The reaction Si-N + H2 → Si-H + H-N of one molecule with one Si-N bond in amorphous SiBCN network in which 8% of the atoms are hydrogen (simulation cell Si28B24N54C8H10) (at one 1.74 Å bond picked as typical, with the attacked Si bonded to 4 N, and the leaving N to 1 B and 2 Si at angles of 116° and 121° to the bond, with the molecule beside it, before it reacts) was studied in r2SCAN+rVV10 (remark: the glass is a bond-switching model; other bonds change too), where its distance from the attacked Si to the leaving N equals 1.74 Å, its distance from the attacked Si to the molecule's attacking H equals 2.52 Å, its distance from the molecule's attacking H to the transferred H equals 0.75 Å and its distance from the leaving N to the transferred H equals 3.26 Å.